{"compound": "MgCuAs (magnesium copper arsenide)", "space_group": "No. 156", "system": "neutral As-site vacancy (next to 6 Cu and 1 Mg), 54-atom cell", "method": "TM", "remark": "doubtful: the average over energy may be far from the value at the Fermi level itself, and can even change the other way", "mean density of states in a window of roughly ±0.4 eV centred on EF [states/eV per atom]": 0.142}